Calculated properties

Cu2MoO4 [P4/nbm] by r2SCAN => shear modulus μ 17 GPa, Young's modulus 48 GPa